DFT results

Crystal; Symmetry; Case; Method; Remark; Result
alpha-Al2O3; R-3c, #167; Ta substitutional on Al (TaAl), total magnetic moment 0 μB for q = +2 and 1 μB for q = +1; HSE06 hybrid DFT; such values missed their lab check; "relaxation energy in charge state +2, from the equilibrium geometry of charge state +1 1.22 eV; Huang–Rhys S of the final charge state +2 after a vertical transition at the geometry of charge state +1 15; effective harmonic phonon energy of the q = +2 potential energy curve in the +2/+1 configuration coordinate diagram 71 meV; relaxation energy in charge state +1, from the equilibrium geometry of charge state +2 1.23 eV; Huang–Rhys S of the final charge state +1 after a vertical transition at the geometry of charge state +2 16; effective harmonic phonon energy of the q = +1 potential energy curve in the +2/+1 configuration coordinate diagram 70 meV"
argutite (GeO2); -; Ga substitutional on Ge (GaGe), total magnetic moment 1 μB for q = 0 and 0 μB for q = -1; HISS; "from an extrapolated curve; such values missed their lab check"; "relaxation energy in charge state 0, from the equilibrium geometry of charge state -1 1.43 eV; Huang–Rhys S of the final charge state 0 after a vertical transition at the geometry of charge state -1 32"
monoclinic Ga2O3; -; P substitutional on O (PO), oxygen site having 3 gallium neighbours, mean distance 1.91 Å, excess of spin-up over spin-down worth 0 μB at charge +3 and 1 μB at charge +2, charge +3 relaxed to a metastable form; DD-r2SCAN; "it has rearranged away from the named sites; a lower electronic state was found; one charge is never the lowest (negative U); from an extrapolated curve; such values missed their lab check"; relaxation energy in charge state +2, from the equilibrium geometry of charge state +3 2.21 eV
ferroelectric orthorhombic HfO2; -; C substitutional on O (CO), at the O site with 4 Hf neighbors (average distance 2.18 Å), spin moment 1 μB in the -1 charge state and 0 μB in the -2 charge state; DD-r2SCAN; such values missed their lab check; "relaxation energy in charge state -1, from the equilibrium geometry of charge state -2 1.08 eV; Huang–Rhys S of the final charge state -1 after a vertical transition at the geometry of charge state -2 33; effective harmonic phonon energy of the q = -1 potential energy curve in the -1/-2 configuration coordinate diagram 27 meV; relaxation energy in charge state -2, from the equilibrium geometry of charge state -1 1.11 eV; Huang–Rhys S of the final charge state -2 after a vertical transition at the geometry of charge state -1 33; effective harmonic phonon energy of the q = -2 potential energy curve in the -1/-2 configuration coordinate diagram 28 meV"
anatase (O2Ti); -; Al substitutional on Ti (AlTi), total magnetic moment 2 μB for q = +1 and 1 μB for q = 0; r2SCAN meta-GGA; "the same atoms are lower as another defect; one charge would lose its carrier to a band; from an extrapolated curve; such values missed their lab check"; "relaxation energy in charge state +1, from the equilibrium geometry of charge state 0 0.67 eV; Huang–Rhys S of the final charge state +1 after a vertical transition at the geometry of charge state 0 17"
HfZrO4; Pc; Sc on Hf's site, net spin 2 μB at charge +1 and 1 μB at charge 0; HSE06 hybrid DFT; "the same atoms are lower as another defect; from an extrapolated curve; such values missed their lab check"; "relaxation energy in charge state +1, from the equilibrium geometry of charge state 0 1.04 eV; Huang–Rhys S of the final charge state +1 after a vertical transition at the geometry of charge state 0 26"
cubic In2O3; -; Te substitutional on O (TeO), total magnetic moment 0 μB for q = +4 and 1 μB for q = +3; r2SCAN meta-GGA; "it has rearranged away from the named sites; one charge is never the lowest (negative U); from an extrapolated curve; such values missed their lab check"; "relaxation energy in charge state +3, from the equilibrium geometry of charge state +4 0.92 eV; Huang–Rhys S of the final charge state +3 after a vertical transition at the geometry of charge state +4 38"
zircon (O4SiZr); -; O vacancy (VO), total magnetic moment 1 μB for q = +1 and 0 μB for q = 0; HSE06 hybrid DFT; "one charge is never the lowest (negative U); such values missed their lab check"; "relaxation energy in charge state +1, from the equilibrium geometry of charge state 0 1.39 eV; Huang–Rhys S of the final charge state +1 after a vertical transition at the geometry of charge state 0 33; effective harmonic phonon energy of the q = +1 potential energy curve in the +1/0 configuration coordinate diagram 37 meV; relaxation energy in charge state 0, from the equilibrium geometry of charge state +1 1.37 eV; Huang–Rhys S of the final charge state 0 after a vertical transition at the geometry of charge state +1 31; effective harmonic phonon energy of the q = 0 potential energy curve in the +1/0 configuration coordinate diagram 39 meV"
diamond-cubic Ge; Fd-3m; Bi on Ge's site next to C on Ge's site, net spin 0 μB at charge +1 and 1 μB at charge 0; DD-r2SCAN; "from an extrapolated curve; such values missed their lab check"; "relaxation energy in charge state 0, from the equilibrium geometry of charge state +1 0.17 eV; Huang–Rhys S of the final charge state 0 after a vertical transition at the geometry of charge state +1 14"
c-Si; -; complex of an interstitial O atom and a substitutional Zn atom (O(i)–Zn(Si)), total magnetic moment 1 μB for q = -1 and 0 μB for q = -2; HSE06 hybrid DFT; "the pair isn't bound at some charges; such values missed their lab check"; "relaxation energy in charge state -1, from the equilibrium geometry of charge state -2 0.34 eV; relaxation energy in charge state -2, from the equilibrium geometry of charge state -1 0.31 eV"
Al8As7Sb; F-43m, #216; Cr substitutional on Al (CrAl), ordered alloy, 16e, local environment 3As+1Sb, average bond 2.49 Å; HSE06 hybrid DFT; "unreliable, as a larger cell changes the relaxation energy greatly; this method missed its lab check on levels"; "Franck–Condon relaxation energy on hole trapping by the -1 charge state 0.16 eV; ⟨ħω⟩ (h⁺ capture, initial q = -1) 33 meV"
wurtzite ZnO; P63mc; In on Zn's site next to interstitial H, net spin 1 μB at charge +1 and 0 μB at charge 0, in a metastable form at charge +1; HSE06 hybrid DFT; "one charge is never the lowest (negative U); the pair isn't bound at some charges; such values missed their lab check"; "relaxation energy in charge state +1, from the equilibrium geometry of charge state 0 0.83 eV; Huang–Rhys S of the final charge state +1 after a vertical transition at the geometry of charge state 0 25; effective harmonic phonon energy of the q = +1 potential energy curve in the +1/0 configuration coordinate diagram 28 meV; relaxation energy in charge state 0, from the equilibrium geometry of charge state +1 1.07 eV; Huang–Rhys S of the final charge state 0 after a vertical transition at the geometry of charge state +1 26; effective harmonic phonon energy of the q = 0 potential energy curve in the +1/0 configuration coordinate diagram 37 meV"
β-N4Si3; -; complex of a Si antisite on the N site and an Al substitutional on Si (SiN–AlSi), nitrogen site having 3 silicon neighbours, mean distance 1.73 Å, excess of spin-up over spin-down worth 1 μB at charge +3 and 0 μB at charge +2, charge +3 relaxed to a metastable form; r2SCAN meta-GGA; "it has rearranged away from the named sites; one charge is never the lowest (negative U); one charge would lose its carrier to a band; from an extrapolated curve; such values missed their lab check"; "relaxation energy in charge state +3, from the equilibrium geometry of charge state +2 0.72 eV; Huang–Rhys S of the final charge state +3 after a vertical transition at the geometry of charge state +2 12"
wurtzite AlN; -; Mo substitutional on Al (MoAl), total magnetic moment 4 μB for q = -1 and 5 μB for q = -2; r2SCAN meta-GGA; such values missed their lab check; "relaxation energy in charge state -1, from the equilibrium geometry of charge state -2 0.94 eV; Huang–Rhys S of the final charge state -1 after a vertical transition at the geometry of charge state -2 34; effective harmonic phonon energy of the q = -1 potential energy curve in the -1/-2 configuration coordinate diagram 23 meV; relaxation energy in charge state -2, from the equilibrium geometry of charge state -1 0.88 eV; Huang–Rhys S of the final charge state -2 after a vertical transition at the geometry of charge state -1 30; effective harmonic phonon energy of the q = -2 potential energy curve in the -1/-2 configuration coordinate diagram 24 meV"
cubic BAs; F-43m; Bi on B's site; r2SCAN with HSE06 band edges; unreliable, as a larger cell changes the relaxation energy greatly; "Franck–Condon relaxation energy on hole trapping by the 0 charge state 0.26 eV; ⟨ħω⟩ (h⁺ capture, initial q = 0) 30 meV"
zinc blende AsGa; -; complex of an interstitial H atom and an O substitutional on As (H(i)–O(As)), spin-polarized, total moment 1 μB at charge state +1 and 0 μB at charge state 0, not the lowest-energy structure but a metastable one at charge state 0; DD-r2SCAN; "one charge is never the lowest (negative U); it has rearranged away from the named sites; such values missed their lab check"; relaxation energy in charge state 0, from the equilibrium geometry of charge state +1 0.57 eV
zinc blende CSi; -; Ir substitutional on Si (IrSi), total magnetic moment 0 μB for q = +1 and 1 μB for q = 0; r2SCAN meta-GGA; such values missed their lab check; "relaxation energy in charge state +1, from the equilibrium geometry of charge state 0 0.26 eV; Huang–Rhys S of the final charge state +1 after a vertical transition at the geometry of charge state 0 3.6; effective harmonic phonon energy of the q = +1 potential energy curve in the +1/0 configuration coordinate diagram 60 meV; relaxation energy in charge state 0, from the equilibrium geometry of charge state +1 0.24 eV; Huang–Rhys S of the final charge state 0 after a vertical transition at the geometry of charge state +1 3.3; effective harmonic phonon energy of the q = 0 potential energy curve in the +1/0 configuration coordinate diagram 59 meV"
hafnon (HfO4Si); -; N substitutional on O (NO), spin-polarized, total moment 0 μB at charge state +5 and 1 μB at charge state +4, not the lowest-energy structure but a metastable one at charge state +4; DD-r2SCAN; "it has rearranged away from the named sites; the same atoms are lower as another defect; a lower electronic state was found; an unsure charge correction; such values missed their lab check"; "relaxation energy in charge state +5, from the equilibrium geometry of charge state +4 3.79 eV; relaxation energy in charge state +4, from the equilibrium geometry of charge state +5 0.58 eV"
rutile O2Sn; -; Cd substitutional on Sn (CdSn), total magnetic moment 1 μB for q = -1 and 0 μB for q = -2; DD-r2SCAN; such values missed their lab check; "relaxation energy in charge state -1, from the equilibrium geometry of charge state -2 0.64 eV; Huang–Rhys S of the final charge state -1 after a vertical transition at the geometry of charge state -2 13; effective harmonic phonon energy of the q = -1 potential energy curve in the -1/-2 configuration coordinate diagram 40 meV; relaxation energy in charge state -2, from the equilibrium geometry of charge state -1 0.69 eV; Huang–Rhys S of the final charge state -2 after a vertical transition at the geometry of charge state -1 13; effective harmonic phonon energy of the q = -2 potential energy curve in the -1/-2 configuration coordinate diagram 43 meV"
diamond (C); -; substitutional Sc atom (ScC), total magnetic moment 1 μB for q = 0 and 0 μB for q = -1; r2SCAN meta-GGA; such values missed their lab check; "relaxation energy in charge state 0, from the equilibrium geometry of charge state -1 0.45 eV; Huang–Rhys S of the final charge state 0 after a vertical transition at the geometry of charge state -1 13; effective harmonic phonon energy of the q = 0 potential energy curve in the 0/-1 configuration coordinate diagram 34 meV; relaxation energy in charge state -1, from the equilibrium geometry of charge state 0 0.38 eV; Huang–Rhys S of the final charge state -1 after a vertical transition at the geometry of charge state 0 16; effective harmonic phonon energy of the q = -1 potential energy curve in the 0/-1 configuration coordinate diagram 23 meV"
low quartz (O2Si); -; complex of a P substitutional on Si and a P substitutional on Si (PSi–PSi), total magnetic moment 1 μB for q = +1 and 0 μB for q = 0; DD-r2SCAN; "one charge is never the lowest (negative U); such values missed their lab check"; "relaxation energy in charge state +1, from the equilibrium geometry of charge state 0 2.23 eV; relaxation energy in charge state 0, from the equilibrium geometry of charge state +1 2.73 eV"
alpha-GaN; -; complex of a Be substitutional on Ga and an Al substitutional on Ga (BeGa–AlGa), total magnetic moment 1 μB for q = 0 and 0 μB for q = -1; HSE06 hybrid DFT; "from an extrapolated curve; such values missed their lab check"; "relaxation energy in charge state 0, from the equilibrium geometry of charge state -1 0.92 eV; Huang–Rhys S of the final charge state 0 after a vertical transition at the geometry of charge state -1 23"
monoclinic O2Zr; -; Sr substitutional on Zr (SrZr), spin-polarized, total moment 0 μB at charge state 0 and 1 μB at charge state -1, not the lowest-energy structure but a metastable one at charge state 0; r2SCAN meta-GGA; "one charge is never the lowest (negative U); from an extrapolated curve; such values missed their lab check"; "relaxation energy in charge state 0, from the equilibrium geometry of charge state -1 1.23 eV; Huang–Rhys S of the final charge state 0 after a vertical transition at the geometry of charge state -1 22; relaxation energy in charge state -1, from the equilibrium geometry of charge state 0 3.66 eV; Huang–Rhys S of the final charge state -1 after a vertical transition at the geometry of charge state 0 110"
Cu2O; Pn-3m; Cl on O's site, net spin 0 μB at charge +1 and 1 μB at charge 0; HISS; "it has rearranged away from the named sites; one charge is never the lowest (negative U); from an extrapolated curve; such values missed their lab check"; relaxation energy in charge state 0, from the equilibrium geometry of charge state +1 0.76 eV